Simulation summary

| Crystal | Symmetry | Method | Remark | ΔH_mix relative to In3AlO6 (R3) and Ga3AlO6 (R3) [meV atom⁻¹] |
|---|---|---|---|---|
| InGa2AlO6 | R3, no. 146 | PW91 | doubtful: it includes the strain energy of another functional's geometry | 14.72 |